* Sc3In2Se6 (C2/m), (010) surface, 17.3 Å film: GGA-PBEsol density of states within about 0.2 eV of the Fermi level 0.334 states/eV per atom
* Pt8Ge (I4/mmm), (100) surface, 8.3 Å film: SCAN+rVV10 density of states within about 0.2 eV of the Fermi level 1.177 states/eV per atom
* orthorhombic W3VN4 (Imm2, orthorhombic), (100) surface, 5.7 Å thick: HSE06 density of states within about 0.2 eV of the Fermi level 0.260 states/eV per atom
* trigonal NbLi2F6 (P-31m, trigonal), (10-10) surface, 12.8 Å thick: GGA-PBEsol density of states within about 0.2 eV of the Fermi level 1.554 states/eV per atom
* rhombohedral GaIn2Sr4 (R-3m, rhombohedral), (10-11) surface, 14.3 Å thick: GGA-PBEsol density of states within about 0.2 eV of the Fermi level 0.978 states/eV per atom
* trigonal AlZnNi4Zr2 (P-3m1, trigonal): LDA density of states within about 0.2 eV of the Fermi level 0.694 states/eV per atom
* hexagonal PdS (palladium monosulfide) (P63/mmc, hexagonal), (11-20) surface, 9.0 Å thick: GGA-PBEsol density of states within about 0.2 eV of the Fermi level 0.557 states/eV per atom
* tetragonal IrRuLaB2 (I-4m2, tetragonal), (100) surface, 3.9 Å thick: HSE06 density of states within about 0.2 eV of the Fermi level 0.605 states/eV per atom
* monoclinic Sn2Au3Pd2 (C2/m, monoclinic), (100) surface, 4.6 Å thick: GGA-PBEsol density of states within about 0.2 eV of the Fermi level 0.550 states/eV per atom
* tetragonal Hf3Sb (I-4, tetragonal), (110) surface, 15.7 Å thick: r²SCAN density of states within about 0.2 eV of the Fermi level 0.778 states/eV per atom
* hexagonal Ti (titanium) (P6/mmm, hexagonal), (10-11) surface, 11.4 Å thick: GGA-PBEsol density of states within about 0.2 eV of the Fermi level 1.421 states/eV per atom
* Pd3CuIn2 (P4/mmm), (110) surface, 6.9 Å film: HSE12s (remark: doubtful) density of states within about 0.2 eV of the Fermi level 0.224 states/eV per atom
* Ag5Ba3, film, in (110) orientation,, thickness ~9 Å, La replacing the outermost Ba atoms: mTASK density of states within about 0.2 eV of the Fermi level 0.487 states/eV per atom
* RhNb4Ta3, film, in (110) orientation,, ≈9-Å-thick layer: HSE06 density of states within about 0.2 eV of the Fermi level 0.844 states/eV per atom
* monoclinic Ni2Pt4Fe3 (C2/m, monoclinic), (100) surface, 7.8 Å thick: r2SCAN+rVV10 density of states within about 0.2 eV of the Fermi level 0.687 states/eV per atom, largest spin moment on one atom 3.322 μB
* tetragonal germanium monophosphide (I4mm, tetragonal): HISS density of states within about 0.2 eV of the Fermi level 0.169 states/eV per atom, mean Fermi velocity 17.66 10⁵ m/s
* D019 SnNi3, (0001) surface, 4.2 Å thick: r²SCAN density of states within about 0.2 eV of the Fermi level 1.560 states/eV per atom
* tetragonal Co4ZrGe6 (I-42m, tetragonal), (100) surface, 9.2 Å thick: LDA density of states within about 0.2 eV of the Fermi level 0.688 states/eV per atom
* orthorhombic InNi5 (Cmmm, orthorhombic), (100) surface, 3.6 Å thick: GGA-PBEsol density of states within about 0.2 eV of the Fermi level 1.520 states/eV per atom, spin polarisation near the Fermi level -65.32 %, largest spin moment on one atom 0.612 μB
* rhombohedral Ga4PdIr2Ba (R-3m, rhombohedral), (11-20) surface, 8.5 Å thick: BEEF-vdW (remark: doubtful) density of states within about 0.2 eV of the Fermi level 0.537 states/eV per atom
* orthorhombic Pd2CaSb (Pnma, orthorhombic), (110) surface, 7.8 Å thick: SCAN+rVV10 density of states within about 0.2 eV of the Fermi level 0.548 states/eV per atom
* wilkmanite (trinickel tetraselenide) (C2/m, monoclinic): GGA-PBEsol density of states within about 0.2 eV of the Fermi level 0.545 states/eV per atom
* monoclinic Cu3Ni2Pt (Cm, monoclinic), (010) surface, 3.9 Å thick: HSE03 density of states within about 0.2 eV of the Fermi level 0.323 states/eV per atom, largest spin moment on one atom 1.133 μB
* tetragonal Sn3In (I4/mmm, tetragonal), (100) surface, 7.0 Å thick: GGA-PBEsol (remark: doubtful) density of states within about 0.2 eV of the Fermi level 0.675 states/eV per atom
* tetragonal MoNb2 (I4/mmm, tetragonal), (001) surface, 19.4 Å thick: HSE06 density of states within about 0.2 eV of the Fermi level 0.678 states/eV per atom
* orthorhombic Nb11Hf (Cmmm, orthorhombic), (010) surface, 7.0 Å thick: HSE06 density of states within about 0.2 eV of the Fermi level 0.942 states/eV per atom
* MnP-type WP (Pnma), (010) surface, 6.5 Å film: rMS-RPBEl density of states within about 0.2 eV of the Fermi level 0.576 states/eV per atom
* hexagonal ZnIrLa (P-6m2, hexagonal), (11-20) surface, 4.3 Å thick: HSE06 (remark: doubtful) density of states within about 0.2 eV of the Fermi level 0.280 states/eV per atom
* hexagonal Rh3Ta (P63/mmc, hexagonal), (0001) surface, 11.0 Å thick: r²SCAN density of states within about 0.2 eV of the Fermi level 1.140 states/eV per atom
* Ga2Cu3Pd4, film, in (10-10) orientation,, ~7 Å thick, indexed on the ordered crystal's axes, outermost Cu replaced by Ag: r²SCAN density of states within about 0.2 eV of the Fermi level 0.369 states/eV per atom
* orthorhombic Zn3Ir3Mg2 (Amm2, orthorhombic), (010) surface, 5.9 Å thick: HSE06 density of states within about 0.2 eV of the Fermi level 0.454 states/eV per atom
* kotulskite (palladium monotelluride): GGA-PBEsol density of states within about 0.2 eV of the Fermi level 0.507 states/eV per atom, mean Fermi velocity 5.900 10⁵ m/s